Calculations on a Ga atom (with a share of the trapped electrons; neighbours O at 1.88, 1.88 and 1.97 Å; nearest metal Zn at 2.51 Å; 1.41 Å from the defect) at an O vacancy (charge 0; the missing O was bonded to 2 Ga and 1 Zn; nearest metals Ga at 1.4 Å, Zn at 1.4 Å, Ga at 2.1 Å, Zn at 3.5 Å and Zn at 3.6 Å) in amorphous InGaZnO4 (cooled at 3 K/ps) with r²SCAN (remark: a learned potential made the glass) yield a defect-induced increase in the s-electron population of the atom's sphere of 0.10.